First-principles data

* Sc₂GeAt₂ in R-3m: r2SCAN+rVV10 shifted to the HSE06 gap coefficient of direct absorption for 589 nm light 28 per μm
* FeAcIO₆ in P312: r2SCAN shifted to the HSE06 gap coefficient of direct absorption for 589 nm light 19 per μm
* Ag5F7 in P-1: r2SCAN shifted to the HSE06 gap coefficient of direct absorption for 589 nm light 26 per μm
* PuClF in P-6m2: r2SCAN shifted to the HSE06 gap coefficient of direct absorption for 589 nm light 23 per μm
* CsICl3 in I4/mmm: r2SCAN shifted to the HSE06 gap with spin–orbit coupling coefficient of direct absorption for 589 nm light 8.6 per μm
* TeAt₃ in C2/m: r2SCAN+rVV10 shifted to the HSE06 gap coefficient of direct absorption for 589 nm light 34 per μm
* OsCuAc₂O₈ in P-1: r2SCAN shifted to the HSE06 gap coefficient of direct absorption for 589 nm light 14 per μm
* Pr₅C₂Br₈ in P-1: r2SCAN+rVV10 shifted to the HSE06 gap (remark: 4f levels left out) coefficient of direct absorption for 589 nm light 15 per μm
* AgCe₂Na₃Se₆ in C2/m: r2SCAN+rVV10 shifted to the HSE06 gap coefficient of direct absorption for 589 nm light 21 per μm
* Bi₂Sr₂O₂Te₃ in C2/m: r2SCAN+rVV10 shifted to the HSE06 gap coefficient of direct absorption for 589 nm light 28 per μm
* Ti₂AlAg₂S₆ in C2/m: r2SCAN shifted to the HSE06 gap coefficient of direct absorption for 589 nm light 20 per μm
* CsAgInBr6 in C2: r2SCAN+rVV10 shifted to the HSE06 gap coefficient of direct absorption for 589 nm light 20 per μm
* HgRb₂TeS in P2₁/m: r2SCAN+rVV10 shifted to the HSE06 gap coefficient of direct absorption for 589 nm light 4.9 per μm
* RuBaOF₄ in Pbcm: r2SCAN shifted to the HSE06 gap coefficient of direct absorption for 589 nm light 21 per μm
* Ga₂Te₅ in C2/m: r2SCAN+rVV10 shifted to the HSE06 gap coefficient of direct absorption for 589 nm light 16 per μm, η_max of an ideal 0.5 μm thick solar cell (direct transitions only) 17.2 %
* AuKTe in Pmma: r2SCAN+rVV10 shifted to the HSE06 gap coefficient of direct absorption for 589 nm light 15 per μm
* In₄HgBr₄ in C2/m: r2SCAN+rVV10 shifted to the HSE06 gap coefficient of direct absorption for 589 nm light 15 per μm, η_max of an ideal 0.5 μm thick solar cell (direct transitions only) 29.0 %
* Ca₂BaF₇ in C2/m: r2SCAN shifted to the HSE06 gap coefficient of direct absorption for 589 nm light 22 per μm
* NpNaSe₂ in R-3m: r2SCAN+rVV10 shifted to the HSE06 gap coefficient of direct absorption for 589 nm light 18 per μm
* CsAuBrCl2 in I4/mmm: r2SCAN+rVV10 shifted to the HSE06 gap coefficient of direct absorption for 589 nm light 45 per μm
* LaSeS in P2₁/c: r2SCAN shifted to the HSE06 gap coefficient of direct absorption for 589 nm light 27 per μm, η_max of an ideal 0.5 μm thick solar cell (direct transitions only) 1.3 %
* C₃₀H₁₄F₁₀ in P-1: r2SCAN+rVV10 shifted to the HSE06 gap coefficient of direct absorption for 589 nm light 15 per μm
* Pd₂NaK₃F₉ in P-3m1: r2SCAN shifted to the HSE06 gap coefficient of direct absorption for 589 nm light 26 per μm
* AmPuRa₂O₆ in Fm-3m: r2SCAN shifted to the HSE06 gap coefficient of direct absorption for 589 nm light 49 per μm